Task: estimate the r2SCAN result for GeN₈Sn₃Zn₄ (P1, #1) (remark: without LO-TO splitting).
Answer: highest Γ-point phonon frequency 707 1/cm

Task: estimate the MACE-MPA-0 (machine-learned potential) result for Al₄Co₅Ge (P4/mmm, #123) (remark: without LO-TO splitting).
Answer: highest Γ-point phonon frequency 375 1/cm

Task: estimate the SevenNet-l3i5 (machine-learned potential) result for Tl2PdHgI6 (C2/m) (remark: without LO-TO splitting).
Answer: highest Γ-point phonon frequency 193 1/cm

Q: What does PET-MAD-S 1.6 (machine-learned potential) give for Br₆CsLi₄Rb (C2/m, #12) (remark: without LO-TO splitting)?
A: The highest Γ-point phonon frequency is 331 1/cm.

Q: What does PET-OMat-S (machine-learned potential) give for PdS₂Ti (P-6m2, #187) (remark: without LO-TO splitting)?
A: The highest Γ-point phonon frequency is 454 1/cm.

Q: What does PBEsol give for GaLiSSe (I2₁2₁2₁, #24) (+0.75% biaxial strain in the (001) plane) (remark: without LO-TO splitting)?
A: The highest Γ-point phonon frequency is 363 1/cm.

Q: What does HSE06 give for Hg₂MgSe₄Zn (R3m, #160) (on the lattice of MgHg2ZnS4) (remark: without LO-TO splitting)?
A: The highest Γ-point phonon frequency is 355 1/cm.

Q: What does r²SCAN+D3(BJ) give for ZrPtS4 (Cm) (remark: without LO-TO splitting)?
A: The highest Γ-point phonon frequency is 363 1/cm.

Q: What does r2SCAN give for Ag₂PbS₄Zn (I-42m, #121) (at 3 GPa) (remark: without LO-TO splitting)?
A: The highest Γ-point phonon frequency is 318 1/cm.

Q: What does SevenNet-0+D3(BJ) (machine-learned potential) give for Nb₂O₉Pb₃Sr (P-3m1, #164) (on the lattice of Ba3SrNb2O9) (remark: without LO-TO splitting)?
A: The highest Γ-point phonon frequency is 819 1/cm.

Task: estimate the HSE06 result for GaPdRuZr (I-4m2, #119) (remark: without LO-TO splitting).
Answer: highest Γ-point phonon frequency 223 1/cm

Task: estimate the PET-MAD-S 1.6+D3(BJ) (machine-learned potential) result for MoBr6 (P-31m) (at 4.5 GPa) (remark: without LO-TO splitting).
Answer: highest Γ-point phonon frequency 256 1/cm

Q: What does r2SCAN give for HfPtRuSb₂Ti (Cc, #9) (+1.6% uniaxial strain along [010]) (remark: without LO-TO splitting)?
A: The highest Γ-point phonon frequency is 253 1/cm.

Task: estimate the HSE06 result for CHf₂N₃Nb₂ (P-3m1, #164) (remark: without LO-TO splitting).
Answer: highest Γ-point phonon frequency 732 1/cm

Task: estimate the AM05+SOC result for In₂Ir (Fm-3m, #225) (remark: without LO-TO splitting).
Answer: highest Γ-point phonon frequency 150 1/cm

Q: What does SOGGA11 give for Au₂LiS₄Sb (I-4, #82) (remark: without LO-TO splitting)?
A: The highest Γ-point phonon frequency is 341 1/cm.